| compound | symmetry | system | theory | remark | result |
|---|---|---|---|---|---|
| ZnZrHf | P6₃/mmc | - | BEEF-vdW | without LO-TO splitting | maximum zone-center phonon frequency (no LO-TO splitting) 180 cm⁻¹ |
| Pd₅Sr | P6/mmm | - | r²SCAN-L | - | density of states within about 0.2 eV of the Fermi energy 0.947 states/eV per atom |
| NiP₂O₆ | C2/m | lattice parameters set to NiV₂O₆ values | HSE06 | doubtful: this method may have relaxed the cell to another structure than the given one | largest on-site spin moment 1.835 Bohr magnetons |
| ordered Pd₅Zn₀.₅Hg₀.₅ | C2/m | - | r²SCAN+D3(BJ)-ATM+SOC | - | density of states within about 0.4 eV of the Fermi energy 1.104 states/eV per atom; formation energy referenced to the C2/m phases of Pd₅Zn and Pd₅Hg -0.011 meV per atom |